Formula; Symmetry; System; Functional; Remark; Mean outward shift of the defect site's first shell of neighbours [Å]; Largest shift of a host atom [Å]
Al4C5Ta2; C2/m, No. 12; v_C^0 center (next to 4 Al), 33-atom host supercell; r²SCAN; -; -0.010; 0.454
AlB8Ta3; P6/mmm, No. 191; Ta_Al^0 center, 48-atom host supercell; r²SCAN; -; 0.023; 0.035
Si9Sn; I-4, No. 82; Si_Sn^0 center, 40-atom host supercell; r²SCAN; -; -0.175; 0.175
RbTbTe3Zn; Cmcm, No. 63; v_Zn^0 center, 36-atom host supercell; GGA-PBEsol; not the ground state; 0.084; 0.167